Calculated properties

When Zn substituting for Al (site 2 of 4) in Al4Te2SeS (space group P3m1) (1 in 16) is calculated with DFT-PBEsol (remark: doubtful), the total spin magnetic moment of the cell is 0.001 μB and the largest single-site spin moment (m_max) is 0.000 μB.
We ran DFT-PBEsol on a neutral missing vanadium atom (Va_V) in NbVC₂ (space group R-3m) (28-atom supercell, referenced to the pure elements) and found that its formation energy is 5.09 eV.
When K2WBr3Cl3 (space group Fmm2) is calculated with PET-OMat-S (machine-learned potential), the average volume per atom is 31.2 A^3/atom.
We ran optB86b-vdW on the (100) surface of B27 TiSi (6.5 Å thick layer) (remark: doubtful) and found that its electronic DOS in a window of about ±0.2 eV centered on the Fermi energy is 0.574 states/eV per atom.
We ran DFT-PBEsol on P substituting for As (next to 3 Ga and 3 Ti) in Ti2GaAs3 (space group P-6m2) (1 in 12) and found that its electronic DOS in a window of about ±0.4 eV centered on the Fermi energy is 0.588 states/eV per atom.
When TiZr (space group Pmmn) is calculated with DFT-PBEsol, the average volume per atom is 19.6 A^3/atom.
We ran PBE0@PBE on the (11-20) surface of MgZnSSe (space group P3m1) (8.1 Å film) and found that its calculated minimum direct band gap is 4.303 eV.
We ran PET-OMAD-S (machine-learned potential) on a neutral Ga vacancy (site 2 of 5) in Au4Ga7Al (space group Amm2) (24-atom cell, from the pure elements) and found that its formation energy is 1.00 eV.